Computed values

Sc2SnF8 (P4/nmm) | r2SCAN+rVV10 | V/N 17.2 Å³ per atom
cubic Gd2PdCd (Fm-3m) | DFT (PBE) | ΔE_f -0.54 eV/atom
rhombohedral SrCaMn2O4 (R-3m) | r2SCAN+U | ΔE_f -2.50 eV/atom
KBiO2 (C2/c) | HSE06 hybrid DFT | calculated direct gap E_g^dir 2.72 eV
orthorhombic CNSeI (Pnma) | r2SCAN+D4 | calculated band gap E_g 1.65 eV
Hf3Co3Ga3H2 (P-62m) | r2SCAN meta-GGA | magnetic moment 0.06 μ_B/atom
cubic rubidium aluminate (Fd-3m) | r2SCAN meta-GGA | calculated direct gap E_g^dir 4.26 eV
hexagonal SmPdTl (P-62m) | r2SCAN meta-GGA (remark: 4f levels left out) | calculated band gap E_g 0.00 eV